Calculated properties

formula; theory; density of states within about 0.4 eV of the Fermi energy [states/eV per atom]; shear modulus (VRH average) [GPa]; Young's modulus (Voigt–Reuss–Hill average) [GPa]; C11 [GPa]; C12 [GPa]; C44 [GPa]; measured
bcc Sr; PBEsol; 1.284; 7.17; 18.16; 15.54; 11.69; 15.82; "Sr (fcc, Fm-3m): Young's modulus 16 GPa; Sr (α (A1), Fm-3m): shear modulus 6.03 GPa (298 K)"